[transition-state theory on optB88-vdW//r²SCAN+rVV10] a-HfO2 with a surface OH coverage of 6.7 per nm², reaction O-[C3H9Si]* + Hf(OtBu)4 → O-Hf(OtBu)3* + [C3H9Si]OtBu (Hf(OtBu)4 = tetrakis(tert-butoxo)hafnium) at a full inhibitor layer of (dimethylamino)trimethylsilane (bound by SiMe3(NMe2) + H* → SiC3H9* + C2H7N; 2.5 per nm²), 1.19 nm² supercell, gas pressure 10 Pa (remark: not checked against measurements; crowded by its periodic images; one patch of a glass that a learned potential made; with estimated vibrations): log k (base 10, k in s⁻¹) for the surface reaction from the adsorbed state at 250 °C = -10.5
[transition-state theory on optB88-vdW//r²SCAN+rVV10] amorphous Si3N4 with 4.3 NH2 and 4.3 NH per nm², reaction N-H* + MoCl5 → N-MoCl4* + HCl at a full inhibitor layer of octylphosphonic acid (bound by OctPO3H2 + NH2* → PC8H18O3* + NH3; 4.3 per nm²), 1.16 nm² cell, gas at 10 Pa (remark: not checked against measurements; from a constrained structure, not a true saddle; its edge-sharing tetrahedra may be unusually reactive; one patch of a glass that a learned potential made; other bonds change too; the slab has a lower form; with estimated vibrations): log k (base 10, k in s⁻¹) for the surface reaction from the adsorbed state at 400 °C = -27.5
[transition-state theory on rev-vdW-DF2//r²SCAN+rVV10] bare W(110), reaction HfCl4 → HfCl3* + Cl* at a full inhibitor layer of butylamine (bound by BuNH2 → C4H10N* + ½ H2; 6.1 per nm²), less one molecule per cell,, 1.48 nm² cell, gas at 10 Pa (remark: not checked against measurements; from a constrained structure, not a true saddle; the inhibitors move aside, over an unknown barrier; the top may be a constrained point on the way into the layer; with estimated vibrations): log k (base 10, k in s⁻¹) for the surface reaction from the adsorbed state at 250 °C = -9.4
[transition-state theory on optB88-vdW//r²SCAN+rVV10] a-Al2O3 with a surface OH coverage of 7.2 per nm², reaction [C4H10O3Si]H* + MoCl5 → [C4H10O3Si]MoCl4* + HCl at a full inhibitor layer of butyltrihydroxysilane (bound by Si(nBu)(OH)3 + OH* → SiC4H11O3* + H2O; 3.6 per nm²), less one molecule per cell,, 1.11 nm² supercell, gas pressure 10 Pa (remark: not checked against measurements; one patch of a glass that a learned potential made; the reference layer relaxed to a lower form; the slab has a lower form; with estimated vibrations): log k (base 10, k in s⁻¹) for the surface reaction from the adsorbed state at 400 °C = 6.5